Neutral V_Pt in BaRhPtIn₂ (space group P4/nmm) (30 atoms per supercell) was studied in DFT-HSE06, where its near-Fermi-level density of states (DOS, window half-width ≈ 0.4 eV) equals 0.412 states/eV per atom.

Within DFT-PBEsol, Rh_Co in NbCoB₂ (space group Pnma) (1 of 8 replaced) is found to have a near-Fermi-level density of states (DOS, window half-width ≈ 0.4 eV) of 0.535 states/eV per atom.

Within DFT-PBEsol, Ge_Sn in AgSn₂Sb (space group R3̄m) (1 of 14 replaced) is found to have a near-Fermi-level density of states (DOS, window half-width ≈ 0.4 eV) of 0.441 states/eV per atom.

Zr₃Ti₃Ge₂P (space group P6̄2m) was studied in SOGGA11, where its near-Fermi-level density of states (DOS, window half-width ≈ 0.4 eV) equals 0.508 states/eV per atom.

Al2CoCu2 (space group Fmmm) was studied in DFT-PBEsol, where its near-Fermi-level density of states (DOS, window half-width ≈ 0.4 eV) equals 0.370 states/eV per atom, its DOS spin polarization near EF equals 4.79 % and its largest atomic spin magnetic moment equals 0.394 μ_B.

Ta_Sc in Sc₂CrPt₉ (space group P4/mmm) (1 of 4 replaced) was studied in BEEF-vdW, where its near-Fermi-level density of states (DOS, window half-width ≈ 0.4 eV) equals 0.781 states/eV per atom, its DOS spin polarization near EF equals 35.51 %, its total magnetization of the cell equals 5.54 μ_B and its largest atomic spin magnetic moment equals 3.082 μ_B.

Within HSE06+D3(BJ), neutral Se_W (site 2 of 3) in TaW₃S₅Se₃ (space group Cm) (24 atoms per supercell) is found to have a near-Fermi-level density of states (DOS, window half-width ≈ 0.4 eV) of 0.106 states/eV per atom.

W₂TiMoSi₄ (space group Pmm2) was studied in DFT-PBEsol, where its near-Fermi-level density of states (DOS, window half-width ≈ 0.4 eV) equals 0.529 states/eV per atom.

Ca₂RhPt₃Si₄ (space group C222) was studied in mBEEF, where its near-Fermi-level density of states (DOS, window half-width ≈ 0.4 eV) equals 0.370 states/eV per atom.

Ta substituting for Mn in MnSn2 (space group I4/mcm) (1 in 8) was studied in BEEF-vdW, where its near-Fermi-level density of states (DOS, window half-width ≈ 0.4 eV) equals 0.677 states/eV per atom, its DOS spin polarization near EF equals -19.02 %, its total magnetization of the cell equals 17.88 μ_B and its largest atomic spin magnetic moment equals 2.887 μ_B.

Within N12, Ti_Nb in cubic Nb₃Sn (1 of 24 replaced) (remark: doubtful: the cells may differ in a second way, such as a distortion that only some of them made, so their differences needn't come from the stated change) is found to have a near-Fermi-level density of states (DOS, window half-width ≈ 0.4 eV) of 1.183 states/eV per atom.

ZrTi₄NbN₆ (space group P3m1) was studied in vdW-DF2, where its near-Fermi-level density of states (DOS, window half-width ≈ 0.4 eV) equals 0.441 states/eV per atom.

Within r2SCAN+SOC, Mg2Pt6B (space group Fm-3m) is found to have a near-Fermi-level density of states (DOS, window half-width ≈ 0.4 eV) of 0.466 states/eV per atom.

Within DFT-PBEsol, a neutral Ag-on-Cu antisite in L12 AgCu3 (space group Pm-3m) (32-atom cell) is found to have a near-Fermi-level density of states (DOS, window half-width ≈ 0.4 eV) of 0.304 states/eV per atom.

Cr_W (site 1 of 3) in Nb₃W₃Mo (space group Cm) (1 of 12 replaced) was studied in DFT-HSE06, where its near-Fermi-level density of states (DOS, window half-width ≈ 0.4 eV) equals 0.524 states/eV per atom.

Within DFT-HSE06, neutral V_Pd (site 4 of 5) in CrPd₁₄Te (space group P4/mmm) (32 atoms per supercell) is found to have a near-Fermi-level density of states (DOS, window half-width ≈ 0.4 eV) of 0.660 states/eV per atom, a DOS spin polarization near EF of 38.13 % and a largest atomic spin magnetic moment of 3.719 μ_B.

Within DFT-HSE06, neutral V_O in AcCoOsO₆ (space group P312) (27 atoms per supercell) is found to have a near-Fermi-level density of states (DOS, window half-width ≈ 0.4 eV) of 0.018 states/eV per atom, a total magnetization of the cell of 8 μ_B and a largest atomic spin magnetic moment of 1.646 μ_B.

Within SOGGA, AlB2-type ScB₂ is found to have a near-Fermi-level density of states (DOS, window half-width ≈ 0.4 eV) of 0.293 states/eV per atom.

Pb_Al (3-fold site) in Sr₅Al₅Sn (space group P6̄m2) (1 of 20 replaced) was studied in OFR2, where its near-Fermi-level density of states (DOS, window half-width ≈ 0.4 eV) equals 0.354 states/eV per atom.

Within DFT-PBEsol, neutral V_Rh (4-fold site) in YRh₆Si₄ (space group P6̄m2) (33 atoms per supercell) is found to have a near-Fermi-level density of states (DOS, window half-width ≈ 0.4 eV) of 0.375 states/eV per atom.

CaCu₆Si₂ (space group P4/mmm) was studied in DFT-PBEsol, where its near-Fermi-level density of states (DOS, window half-width ≈ 0.4 eV) equals 0.302 states/eV per atom.

Neutral Hᵢ in ordered Hf₁.₅Zr₀.₅N (space group C2/m) (36 atoms per supercell) was studied in HISS, where its near-Fermi-level density of states (DOS, window half-width ≈ 0.4 eV) equals 0.420 states/eV per atom.

Mg substituting for In in AuAgIn (space group I4mm) (20% Mg) was studied in HSE03, where its near-Fermi-level density of states (DOS, window half-width ≈ 0.4 eV) equals 0.262 states/eV per atom.

Al_Zn in RhPt₂Zn₄ (space group I4/mmm) (25% Al-doped) was studied in rev-vdW-DF2, where its near-Fermi-level density of states (DOS, window half-width ≈ 0.4 eV) equals 0.266 states/eV per atom.